First-principles data

Task: estimate the r2SCAN+rVV10 result for Pd₃Ge in No. 140.
Answer: photon-energy span of the hyperbolic band 0.00 eV, C* (CIE L*C*h) 5, lightness L* 83, CIE a* -2, b* 5 and minimum plasma energy over polarizations 2.09 eV

Task: estimate the r2SCAN result for a (011̄8) slab of ScPd₄Al₃ in No. 166.
Answer: γ_surf 1.3 J/m^2

Q: What does r2SCAN give for Mg₂CoZn₃ in No. 166?
A: The net spin moment is 0.0 μ_B/atom.

Q: What does r2SCAN+rVV10 give for Nd3NSe3 in Pnma?
A: The atomic volume is 25 Å3/atom.

Q: What does HSE06 give for Ho₅Pt₂Te₂ in No. 64 (remark: 4f levels left out)?
A: The computed band gap is 0.0 eV.

Q: What does HSE06, of the electrons alone, at long wavelengths give for ZrSn7O16 in Immm?
A: The birefringence Δn is 0.104 and the refraction index is 1.985.

Task: estimate the r2SCAN result for Ta₂Cr₃Si in No. 194.
Answer: atomic volume 14 Å3/atom

Q: What does r2SCANh give for antiperovskite Ca₃BiN in No. 221?
A: The electronic contribution to the dielectric constant is 8.85, the lowest optical phonon frequency ω_opt(Γ) is 105 1/cm and the maximum phonon frequency ω_max at Γ (with NAC) is 419 1/cm.